When dicarbonyl(cyclopentadienyl)cobalt adsorbed on a-HfO2 with an OH site density of 6.7 sites/nm² (1.19 nm² supercell) is calculated with rev-vdW-DF2//r²SCAN+rVV10 (remark: not checked against measurements; one patch of a glass that a learned potential made), the adsorption energy for molecular (undissociated) adsorption, negative if favorable is -0.79 eV.
When Mo(CO)6 adsorbed on a full inhibitor layer of ethanethiol (bound by EtSH → C2H5S* + ½ H2; 5.0 per nm²) on clean TiN(100) surface (1.78 nm² supercell) is calculated with r²SCAN+rVV10 (remark: not checked against measurements; its electronic state is in doubt), the adsorption energy for molecular (undissociated) adsorption, negative if favorable is -0.41 eV.
When HfCl4 adsorbed on a full inhibitor layer of octylphosphonic acid (bound by OctPO3H2 + OH* → PC8H18O3* + H2O; 4.1 per nm²), less one molecule per cell, on amorphous SiO2 with 4.1 OH per nm² (1.45 nm² cell) is calculated with ωB97M-V//r²SCAN+rVV10 (remark: not checked against measurements; it binds more strongly between the inhibitors; one patch of a glass that a learned potential made; the reference layer relaxed to a lower form; the slab has a lower form), the adsorption energy for molecular (undissociated) adsorption, negative if favorable is -0.69 eV.
We ran r²SCAN+rVV10 on tetrakis(dimethylamido)hafnium adsorbed on a full inhibitor layer of phenylphosphonic acid (bound by PhPO3H2 → PC6H6O3* + ½ H2; 2.0 per nm²) on bare W(110) surface (1.48 nm² supercell) (remark: not checked against measurements) and found that its adsorption energy for molecular (undissociated) adsorption, negative if favorable is -1.03 eV.